Computed values

titanium orthosilicate (P2, no. 3) | AM05 (remark: doubtful) | harmonic mean of the directional hole effective masses 2.036 mₑ
ordered Cd0.5Mg0.5CS3 (R-3, no. 148), under biaxial strain of +1% in the (0001) plane | PBEsol | harmonic mean of the directional hole effective masses 1.100 mₑ
SrPbHf2O6 (I-42m) | AM05 (remark: doubtful) | harmonic mean of the directional hole effective masses 1.775 mₑ
ordered NaTa0.5Nb0.5O3 (P4/mmm, no. 123) | PBE (remark: doubtful) | harmonic mean of the directional hole effective masses 1.627 mₑ
ordered Ge0.25Si0.75O2 (P2/m, no. 10), under biaxial strain of -1% in the (001) plane | PBE | harmonic mean of the directional hole effective masses 1.323 mₑ | total energy per atom referenced to zero strain 2.848 meV atom⁻¹ | half-trace of the in-plane stress tensor (compression negative) -5.087 GPa
HfSnS4 (P-3m1, no. 164), pressurized to 0.5 GPa | PBEsol | harmonic mean of the directional hole effective masses 0.641 mₑ
GeCO4 (F-43m, no. 216) | PBEsol+U (remark: doubtful) | harmonic mean of the directional hole effective masses 1.769 mₑ
MgLa2TiO6 (P21/c), -1.6% uniaxial strain along [100] | PBEsol (remark: doubtful) | harmonic mean of the directional hole effective masses 1.422 mₑ
Rb2Na2OBr2 (I4/mmm) | PBE+D3(BJ) (remark: doubtful) | harmonic mean of the directional hole effective masses 1.264 mₑ
LaBiAl2O6 (P42/mcm, no. 132) | PBEsol | harmonic mean of the directional hole effective masses 1.029 mₑ
ordered Ba0.5Sr0.5TiO3 (Amm2, no. 38), -0.75% uniaxial strain parallel to [001] | PBE (remark: doubtful) | harmonic mean of the directional hole effective masses 1.230 mₑ
H3AlO3 (P212121), +2% biaxial strain in the (001) plane | PBE (remark: doubtful) | harmonic mean of the directional hole effective masses 4.359 mₑ
Sr2TiSnO6 (Pmm2, no. 25) | optB86b-vdW (remark: doubtful) | harmonic mean of the directional hole effective masses 1.132 mₑ
LiBeAs (P4/nmm, no. 129), -2% uniaxial strain parallel to [100] | GLLB-SC | harmonic mean of the directional hole effective masses 0.314 mₑ
ordered Mg0.25Zn0.75O (Pmm2, no. 25), +1.6% strain along [100], no Poisson relaxation | PBE (remark: doubtful) | harmonic mean of the directional hole effective masses 0.614 mₑ
Pb2ZrSnO6 (I4mm) | PBE | harmonic mean of the directional hole effective masses 0.672 mₑ